compound & case & functional & remark & infrared (IR) absorption intensity lost per simulation cell, as for one line of the same height [km/mol] \\
\hline
alpha-cristobalite SiO$_2$ (101) surface carrying 4.9 × 10¹⁴ single silanols/cm² & loss peak (mostly the O-H stretch of weakly hydrogen-bonded OH bonded to Si) in the infrared difference spectrum (after less before, reacting groups only, field normal to the surface, 20 cm-1 line width) of the step O-HfCl3* + HCOOH → O-HfCl2(O2CH)* + HCl (earlier: HfCl4 binds at O-H and loses Cl as HCl), cell area 1.6 nm² & r2SCAN+rVV10 & not checked against measurements; the product may have lower forms & 81 \\